Calculated properties

## CuRhZr₄ [P4/mmm, #123]
DFT (r2SCAN) results
permittivity at 633 nm (ε1): 1.3
permittivity at 633 nm (ε2): 28

## C16H17NO2 [P-1]
r2SCAN+rVV10 results
electrons per atom (filled shells, N 2p): 3.3
band centre from the valence band top (filled shells, N 2p): -6.24 eV

## RhSiV₆ [Pm3̄, #200]
DFT (r2SCAN) results
absorption of a small sphere in water (400 to 700 nm): 11 μm²/μm³
absorption of a small sphere in water (700 to 1350 nm): 2.4 μm²/μm³

## C₁₆H₁₄Br₂CuN₂O₄ [C2/c, #15]
r2SCAN+rVV10 results
formation energy: -0.09 eV/atom

## IrRhV₆ [Pm3̄, #200]
DFT (r2SCAN) results
remark: metallic, and in good metals electrons carry most of the heat
bulk over shear modulus: 1.96
longitudinal sound speed: 6.66 km/s
transverse sound speed: 3.67 km/s
mean sound speed: 4.09 km/s
Debye temperature: 512 K
minimum lattice thermal conductivity: 1.4 W/(m K)

## GeInPd₂ [P2₁/m, #11]
DFT (r2SCAN) results
electrons per atom (filled shells, Ge 4s): 1.5
band centre from the Fermi level (filled shells, Ge 4s): -8.82 eV
electrons per atom (filled shells, Ge 4p): 2.6
band centre from the Fermi level (filled shells, Ge 4p): -3.77 eV

## CaGaGePt₂ [P4/nmm, #129]
DFT (r2SCAN) results
unscreened plasma energy of free electrons: 4.17 eV
least unscreened plasma energy over polarisations: 2.93 eV
lowest plasmon: 13.74 eV
plasmonic quality −ε1/ε2 at 633 nm: 0.84
sunlight absorbed by an opaque piece: 33 %
daylight through a 10 nm film: 31 %

## La₄S₂SbSi [P2/m, #10]
r2SCAN+rVV10 results
states at the Fermi level: 0.30 per eV per atom